Calculated properties

Calculations on an unsupported nanowire of diameter 0.42 nm with its axis along [110], made of TaN (No. 225) (4 atoms per repeat, as Ta2N2, in a competing nonmagnetic state) with RPBE on rescaled r2SCAN geometries yield an energy per 4-atom cell above the magnetic state with local moments of up to 0.33 μB totaling 0.68 μB of 0.061 eV.